Computed values

Q: What does B3LYP-D4/C-PCM with no outer waters give for [Fe(C3H2O4)(H2O)4](aq) (octahedral, quintet, ligand bound by 2 carboxyl O; ligand, in any protonation state: malonate)?
A: The shortest Fe–O bond distance to the ligand's carboxyl O is 2.031 Å, the Fe–O(ligand carboxyl) bond length (max.) is 2.106 Å, the distance from Fe to the nearest coordinated water oxygen is 2.171 Å and the longest Fe–water bond distance is 2.214 Å.

Task: estimate the B3LYP-D4/C-PCM with no outer waters result for the aqueous [Fe(C2O4)(H2O)4]⁺ ion (octahedral, sextet, ligand bound by 2 carboxyl O; ligand, in any protonation state: oxalate).
Answer: shortest Fe–O bond distance to the ligand's carboxyl O 1.952 Å, Fe–O(ligand carboxyl) bond length (max.) 1.974 Å, distance from Fe to the nearest coordinated water oxygen 2.078 Å and longest Fe–water bond distance 2.086 Å